Computed values

At the hybrid DFT (HSE06) level, tetragonal intermetallic Mg₃Ti₄Al (space group P4/mmm, no. 123) shows a mean atomic volume of 17.9 Å³/atom. At the DFT (LDA) level, monoclinic Sc₂GeTe₄ (space group C2/m, no. 12) shows a mean atomic volume of 28.0 Å³/atom.